First-principles data

Crystal, Symmetry, Method, E_form [eV/atom]
Co3Fe2Ga4Hf2Ir4Ni, #42, MACE-MPA-0 (machine-learned potential), -0.44